Simulation summary

C_O point defect close to the interface of amorphous HfO2 on amorphous InGaZn4O7, d_int = 6.2 Å (in a-InGaZn4O7, from interface #1) by hybrid DFT (HSE06) (remark: one site in one model; one charge is only metastable; includes a wider rearrangement of the stack; an unsure charge correction; this method missed its lab check) → (+6/+5) charge transition level above the VBM of amorphous InGaZn4O7 4.86 eV